First-principles data

## CuPt-ordered In0.5Ga0.5P
DFT (PBEsol) results
lowest optical phonon at the zone centre (negative if imaginary): 62.98 cm⁻¹

## Mg3SSe2 [No. 156], -1.5% uniaxial strain along [11-20]
DFT (PBE) results
lowest optical phonon at the zone centre (negative if imaginary): 47.84 cm⁻¹
mean electronic relative permittivity: 4.453

## cubic STO
r²SCAN+rVV10 results
lowest optical phonon at the zone centre (negative if imaginary): -41.24 cm⁻¹

## epsilon-titanium dihydride, +0.8% biaxial strain in the (001) plane
DFT (PBEsol) results
lowest optical phonon at the zone centre (negative if imaginary): 1132 cm⁻¹

## stannic oxide (SnO2) [No. 137]
DFT (PBE) results
remark: doubtful
lowest optical phonon at the zone centre (negative if imaginary): 35.26 cm⁻¹

## ordered Sc0.5Al0.5N [No. 164]
DFT (PBEsol) results
lowest optical phonon at the zone centre (negative if imaginary): 125.2 cm⁻¹

## Al2NP [No. 160]
DFT (PBEsol) results
lowest optical phonon at the zone centre (negative if imaginary): 147.3 cm⁻¹

## AlScO3 [P3m1]
PBE+D3(BJ) results
lowest optical phonon at the zone centre (negative if imaginary): 133.3 cm⁻¹
mean electronic relative permittivity: 3.922
long-wavelength refractive index (mean over directions): 1.980
birefringence (extraordinary less ordinary index): -0.174

## high quartz (silicon dioxide)
DFT (PBE) results
lowest optical phonon at the zone centre (negative if imaginary): -56.72 cm⁻¹
mean electronic relative permittivity: 2.354
long-wavelength refractive index (mean over directions): 1.534
birefringence (extraordinary less ordinary index): 0.006
expt.: refractive index = 1.54 (high (β) quartz, at 589 nm, average over directions, high-temperature form), size of the birefringence = 0.007 (high quartz, at 589 nm); SiO2 (amorphous): electronic permittivity = 2.13

## scheelite-type potassium pertechnetate, at 9 GPa
r2SCAN meta-GGA results
lowest optical phonon at the zone centre (negative if imaginary): 84.45 cm⁻¹

## cubic titanium(IV) sulfide [No. 227], at 6 GPa
GFN1-xTB (tight binding) results
lowest optical phonon at the zone centre (negative if imaginary): 66.73 cm⁻¹

## Ca2GaTaO6 [No. 87]
SevenNet-l3i5+D3(BJ) (machine-learned potential) results
lowest optical phonon at the zone centre (negative if imaginary): -132.9 cm⁻¹